| Compound | Symmetry | Case | Functional | Lattice thermal conductivity along the c axis at room temperature (BTE, r2SCAN+U) [W/mK] |
|---|---|---|---|---|
| K5Cu3O4 | P-1 | temperature: 300 | r2SCAN+U | 0.70 |